antipolar orthorhombic (Pbca) ZrO2 with Sr on 3.12% of the cation sites and compensating vacancies on 1.56% of the O sites, clamped to the polar phase's (111) plane at +2% biaxial strain, in its own lowest orientation, one quasi-random Zr31SrO63 cell
functional: r²SCAN+rVV10
remark: not checked against measurements
shortest pseudocubic lattice parameter: 5.101 Å
middle pseudocubic lattice parameter: 5.147 Å
longest pseudocubic lattice constant: 5.320 Å

reaction Rh(EtCp)(cod)* → Rh(cyclo[C(CHCH3)CHCHCHCH])(cod)* + H* on Rh(111) precovered with 1.3 (EtCp) per nm², 1.57 nm² cell, cod: 1,5-cyclooctadiene
functional: harmonic transition-state theory on r²SCAN+rVV10//rev-vdW-DF2
remark: the same calculation in rev-vdW-DF2 missed its lab check on clean surfaces' barriers; the slab's lower magnetic state isn't used; may be too fast, as any rise to the separated fragments isn't counted
lg(k_fwd/s⁻¹) at 200 °C: 11.3
lg(k_fwd/s⁻¹) at 300 °C: 11.6
lg(k_fwd/s⁻¹) at 400 °C: 11.9